Simulation summary

When monoclinic C$_6$H$_{14}$O$_9$ (#15) is calculated with DFT-HSE06, the calculated band gap is 6.95 eV.
When K3Na2SnP3 (Cmce) is calculated with r2SCAN+rVV10, the calculated band gap is 1.46 eV.